Simulation summary

NiIr3Co4 (space group C222) / GGA-PBEsol (remark: doubtful: it relaxed to a cell whose proportions differ from the given one's by over 8%) / E_mix (ref. IrCo and NiCo, both I41/amd): 25.13 meV atom⁻¹ / Hill-averaged Poisson ratio: 0.262 / longitudinal sound speed in the polycrystalline material: 5.644 km s⁻¹ / polycrystalline shear wave velocity: 3.206 km s⁻¹ / Debye temperature ΘD from the average sound velocity: 466.4 K